{"compound": "hexagonal Sr2Zn2Sb2O", "space_group": "P63/mmc", "method": "r²SCAN", "mean Sr Bader volume [Å3]": 19.7, "mean Zn Bader volume [Å3]": 16.0, "mean Sb Bader volume [Å3]": 41.3, "mean O Bader volume [Å3]": 15.3}
{"compound": "Rb3ReO5", "space_group": "P3121", "method": "r²SCAN", "mean Rb Bader volume [Å3]": 25.8, "mean Re Bader volume [Å3]": 10.5, "mean O Bader volume [Å3]": 17.4}
{"compound": "rhombohedral Ca2Rh2Zn15", "space_group": "R-3m", "method": "r²SCAN", "mean Ca Bader volume [Å3]": 13.8, "mean Rh Bader volume [Å3]": 18.8, "mean Zn Bader volume [Å3]": 15.4}
{"compound": "hexagonal Lu2Fe12P7", "space_group": "P-6", "method": "r²SCAN", "mean Lu Bader volume [Å3]": 12.9, "mean Fe Bader volume [Å3]": 10.5, "mean P Bader volume [Å3]": 15.2}
{"compound": "Sc4NiAu3", "space_group": "P4/mmm", "method": "r²SCAN", "mean Sc Bader volume [Å3]": 11.0, "mean Ni Bader volume [Å3]": 21.9, "mean Au Bader volume [Å3]": 27.2}
{"compound": "monoclinic LaCuSnS3", "space_group": "P21/m", "method": "r²SCAN", "mean La Bader volume [Å3]": 21.3, "mean Cu Bader volume [Å3]": 13.1, "mean Sn Bader volume [Å3]": 22.7, "mean S Bader volume [Å3]": 28.1}
{"compound": "K3Mg2Cl6F", "space_group": "I4/mmm", "method": "r2SCAN+rVV10", "mean K Bader volume [Å3]": 21.3, "mean Mg Bader volume [Å3]": 5.2, "mean Cl Bader volume [Å3]": 32.2, "mean F Bader volume [Å3]": 15.8}
{"compound": "Sr3Pd7Cu2", "space_group": "R-3m", "method": "r²SCAN", "mean Sr Bader volume [Å3]": 17.9, "mean Pd Bader volume [Å3]": 20.6, "mean Cu Bader volume [Å3]": 13.9}
{"compound": "orthorhombic SrPd2Al5", "space_group": "Immm", "method": "r²SCAN", "mean Sr Bader volume [Å3]": 19.0, "mean Pd Bader volume [Å3]": 34.3, "mean Al Bader volume [Å3]": 12.7}
{"compound": "tetragonal VPd3Au12", "space_group": "P4/mmm", "method": "r²SCAN", "mean V Bader volume [Å3]": 10.8, "mean Pd Bader volume [Å3]": 15.4, "mean Au Bader volume [Å3]": 17.7}
{"compound": "cubic Ti3Ta3N", "space_group": "Fd-3m", "method": "r²SCAN", "mean Ti Bader volume [Å3]": 11.5, "mean Ta Bader volume [Å3]": 20.6, "mean N Bader volume [Å3]": 13.1}
{"compound": "monoclinic K2LaPuO4", "space_group": "P2/m", "method": "r2SCAN+U", "mean K Bader volume [Å3]": 19.7, "mean La Bader volume [Å3]": 19.2, "mean Pu Bader volume [Å3]": 19.2, "mean O Bader volume [Å3]": 16.6}
{"compound": "tetragonal Sr2PtAl7", "space_group": "P-4m2", "method": "r²SCAN", "mean Sr Bader volume [Å3]": 19.1, "mean Pt Bader volume [Å3]": 33.7, "mean Al Bader volume [Å3]": 20.0}
{"compound": "tetragonal ScMnCu4In2", "space_group": "P4/mmm", "method": "r²SCAN", "mean Sc Bader volume [Å3]": 10.9, "mean Mn Bader volume [Å3]": 12.7, "mean Cu Bader volume [Å3]": 15.5, "mean In Bader volume [Å3]": 19.0}
{"compound": "CaBi3O(PO4)3", "space_group": "P21/m", "method": "r²SCAN", "mean Ca Bader volume [Å3]": 13.1, "mean Bi Bader volume [Å3]": 19.1, "mean P Bader volume [Å3]": 2.9, "mean O Bader volume [Å3]": 16.3}
{"compound": "tetragonal Mg4ZnGa3", "space_group": "P4/mmm", "method": "r²SCAN", "mean Mg Bader volume [Å3]": 6.5, "mean Zn Bader volume [Å3]": 27.5, "mean Ga Bader volume [Å3]": 30.9}
{"compound": "rhombohedral Fr2KGa3F12", "space_group": "R-3m", "method": "r²SCAN", "mean Fr Bader volume [Å3]": 40.6, "mean K Bader volume [Å3]": 18.9, "mean Ga Bader volume [Å3]": 6.5, "mean F Bader volume [Å3]": 14.9}
{"compound": "monoclinic Ca3CeTh2As6", "space_group": "C2/m", "method": "r2SCAN+rVV10", "mean Ca Bader volume [Å3]": 14.4, "mean Ce Bader volume [Å3]": 20.5, "mean Th Bader volume [Å3]": 22.9, "mean As Bader volume [Å3]": 35.6}
{"compound": "tetragonal Ti4Ir5Ga", "space_group": "P4/mmm", "method": "r²SCAN", "mean Ti Bader volume [Å3]": 8.9, "mean Ir Bader volume [Å3]": 20.2, "mean Ga Bader volume [Å3]": 10.2}
{"compound": "La6MoO12", "space_group": "R-3", "method": "r²SCAN", "mean La Bader volume [Å3]": 18.9, "mean Mo Bader volume [Å3]": 8.8, "mean O Bader volume [Å3]": 15.1}
{"compound": "Hf3ZrN", "space_group": "Cm", "method": "r²SCAN", "mean Hf Bader volume [Å3]": 20.6, "mean Zr Bader volume [Å3]": 21.0, "mean N Bader volume [Å3]": 11.3}
{"compound": "PbSn3Br8", "space_group": "R-3m", "method": "r2SCAN+rVV10", "mean Pb Bader volume [Å3]": 25.1, "mean Sn Bader volume [Å3]": 23.6, "mean Br Bader volume [Å3]": 38.7}
{"compound": "monoclinic K2Tl3Br5", "space_group": "C2/m", "method": "r2SCAN+rVV10", "mean K Bader volume [Å3]": 22.4, "mean Tl Bader volume [Å3]": 33.5, "mean Br Bader volume [Å3]": 41.2}
{"compound": "rhombohedral TlAsS2O8", "space_group": "R-3", "method": "r²SCAN", "mean Tl Bader volume [Å3]": 30.4, "mean As Bader volume [Å3]": 11.3, "mean S Bader volume [Å3]": 3.6, "mean O Bader volume [Å3]": 15.4}
{"compound": "monoclinic C10H10LiNO3", "space_group": "C2", "method": "r2SCAN+rVV10", "mean Li Bader volume [Å3]": 3.1, "mean C Bader volume [Å3]": 9.3, "mean O Bader volume [Å3]": 17.4, "mean N Bader volume [Å3]": 13.1, "mean H Bader volume [Å3]": 6.1}
{"compound": "hexagonal LaZn3P3", "space_group": "P63/mmc", "method": "r²SCAN", "mean La Bader volume [Å3]": 20.9, "mean Zn Bader volume [Å3]": 14.8, "mean P Bader volume [Å3]": 26.0}
{"compound": "BaRh2Ge2", "space_group": "Fddd", "method": "r²SCAN", "mean Ba Bader volume [Å3]": 26.5, "mean Rh Bader volume [Å3]": 21.6, "mean Ge Bader volume [Å3]": 19.8}
{"compound": "Na2LiIrO4", "space_group": "P2/m", "method": "r²SCAN", "mean Na Bader volume [Å3]": 7.6, "mean Li Bader volume [Å3]": 3.0, "mean Ir Bader volume [Å3]": 11.9, "mean O Bader volume [Å3]": 13.6}
{"compound": "SrCaN", "space_group": "C2/m", "method": "r2SCAN+rVV10", "mean Sr Bader volume [Å3]": 26.9, "mean Ca Bader volume [Å3]": 30.2, "mean N Bader volume [Å3]": 22.4}
{"compound": "monoclinic C9H13NO6S", "space_group": "P21", "method": "r2SCAN+rVV10", "mean C Bader volume [Å3]": 9.8, "mean H Bader volume [Å3]": 4.4, "mean O Bader volume [Å3]": 17.3, "mean N Bader volume [Å3]": 11.7, "mean S Bader volume [Å3]": 5.1}
{"compound": "tetragonal Fr5HF4", "space_group": "I4/m", "method": "r2SCAN+rVV10", "mean Fr Bader volume [Å3]": 40.3, "mean H Bader volume [Å3]": 16.7, "mean F Bader volume [Å3]": 17.7}
{"compound": "VFe4Ga3", "space_group": "Fmmm", "method": "r²SCAN", "mean V Bader volume [Å3]": 10.2, "mean Fe Bader volume [Å3]": 12.5, "mean Ga Bader volume [Å3]": 13.2}